Calculated properties

r2SCAN meta-GGA gives Cd3Hg3Be5ZnS12 in P31m a mean electron effective mass of 0.21 m_e.
DFT (PBE) predicts that ordered PbZr0.5Hf0.25Ti0.25O3 in Amm2 has a mean electron effective mass of 0.32 m_e.
DFT (PBE) gives ordered Ga0.8Al0.2P0.6Sb0.4 in Cm (remark: doubtful) a mean electron effective mass of 0.06 m_e.
DFT (PBE) predicts that Si5C3Ge2 in C2 (remark: doubtful) has a mean electron effective mass of 0.25 m_e.
DFT-LDA gives an isolated sheet of Bi2InSbTe6 in Cm (1-layer-thick film) a mean electron effective mass of 0.31 m_e.
DFT (PBEsol) predicts that Al5GaN6 in P31m has a mean electron effective mass of 0.29 m_e.
DFT (PBE) gives Sr2HfTiO6 in I4/m (remark: doubtful) a mean electron effective mass of 0.81 m_e.
DFT (PBEsol) gives ordered In0.6Al0.4As0.8P0.2 in P1 a mean electron effective mass of 0.05 m_e.
GLLB-SC gives a sheet of Sn2Pt2Se5S3 (remark: doubtful: differences from other cells or methods may come from unequal k-meshes, smearings or other settings) a mean electron effective mass of 0.51 m_e.
SCAN predicts that K4AgAuSb2 in C2/m has a mean electron effective mass of 0.37 m_e.
DFT (PBE) gives ordered In0.6Al0.4P0.6As0.4 in Cm a mean electron effective mass of 0.07 m_e.
PBE+D3 gives ordered AlSb0.25P0.25As0.5 in Pm (remark: doubtful) a mean electron effective mass of 0.23 m_e.
DFT (PBEsol) gives ScIn3O6 in R3 a mean electron effective mass of 0.26 m_e.
PBEsol+U gives Hf4TiSnSi2O16 in P-4m2 a mean electron effective mass of 0.70 m_e.
SCAN predicts that Ba2ZrSnO6 in Fm-3m has a mean electron effective mass of 0.45 m_e.
DFT-LDA predicts that a sheet of 2H-WTe2 in P63/mmc (4 layers) has a mean electron effective mass of 0.42 m_e.